We ran r²SCAN+rVV10 on CsNi8Bi8 (space group P4/m) (remark: the magnetic order is undecided) and found that its magnetization M is 0.00 μB per atom.
We ran GGA-PBE on KMnTe2 (space group I-4m2) and found that its magnetization M is 1.00 μB per atom.